Within transition-state theory on RPBE with r²SCAN+rVV10's prefactor, a single Pd adatom at a close-packed step of Mo(110) (remark: the same calculation in r2SCAN+rVV10 missed its lab check on barriers) is found to have a hopping rate per path along the step edge, at its foot, at 25 °C of 5.2e+07 s⁻¹, a hopping rate per path along the step edge, at its foot, at 100 °C of 4.2e+08 s⁻¹, a hopping rate per path along the step edge, at its foot, at 250 °C of 4.7e+09 s⁻¹ and a hopping rate per path along the step edge, at its foot, at 400 °C of 1.8e+10 s⁻¹.
Within transition-state theory on r²SCAN+rVV10 with PBEsol's prefactor, Ag adatom at a close-packed Rh(100) step (remark: this method missed its lab check on barriers; the program warned about an electronic state; the slab's magnetism may be an artefact) is found to have a hopping rate per path along the step edge, at its foot, at 25 °C of 1.4e+07 s⁻¹, a hopping rate per path along the step edge, at its foot, at 100 °C of 1.6e+08 s⁻¹, a hopping rate per path along the step edge, at its foot, at 250 °C of 2.7e+09 s⁻¹ and a hopping rate per path along the step edge, at its foot, at 400 °C of 1.3e+10 s⁻¹.
Within transition-state theory on r²SCAN+rVV10 with PBEsol's prefactor, a single Mg adatom at a B step (with a triangular microfacet) of Hf(0001) (remark: this method missed its lab check on barriers; the slab's magnetism may be an artefact) is found to have a hopping rate per path along the step edge, at its foot, at 25 °C of 1.4e+07 s⁻¹, a hopping rate per path along the step edge, at its foot, at 100 °C of 1.6e+08 s⁻¹, a hopping rate per path along the step edge, at its foot, at 250 °C of 2.7e+09 s⁻¹ and a hopping rate per path along the step edge, at its foot, at 400 °C of 1.3e+10 s⁻¹.
Within transition-state theory on PBEsol, an adsorbed Ir monomer at a type-B step (triangular microfacet) on Pt(111) (remark: the same calculation in r2SCAN+rVV10 missed its lab check on barriers; functionals disagree on its spin) is found to have a hopping rate per path along the step edge, at its foot, at 25 °C of 0.0095 s⁻¹, a hopping rate per path along the step edge, at its foot, at 100 °C of 6.9 s⁻¹, a hopping rate per path along the step edge, at its foot, at 250 °C of 13000 s⁻¹ and a hopping rate per path along the step edge, at its foot, at 400 °C of 820000 s⁻¹.
Within transition-state theory on r²SCAN+rVV10 with RPBE's prefactor, a single In adatom at a square-microfacet (A-type) step on the Ni(111) surface (remark: this method missed its lab check on barriers) is found to have a hopping rate per path along the step edge, at its foot, at 25 °C of 8.2e+08 s⁻¹, a hopping rate per path along the step edge, at its foot, at 100 °C of 3.8e+09 s⁻¹, a hopping rate per path along the step edge, at its foot, at 250 °C of 2.2e+10 s⁻¹ and a hopping rate per path along the step edge, at its foot, at 400 °C of 5.9e+10 s⁻¹.